Within r²SCAN, MgHfZnGa in Pmmm is found to have a volume-specific absorption cross-section σ_abs/V of a small sphere in H₂O (400–700 nm) of 13 μm²/μm³ and a volume-specific absorption cross-section σ_abs/V of a small sphere in H₂O (700–1350 nm) of 5.8 μm²/μm³.